{"formula": "orthorhombic FrHgLiSeTe", "sg": "C222_1", "xc": "r2SCAN+D3(BJ)", "remark": "doubtful: it includes the strain energy of another functional's geometry", "energy of mixing ΔE_mix (reference states: FrLiHgSe2 and FrLiHgTe2, both in space group I-4m2) [meV/atom]": 9.641}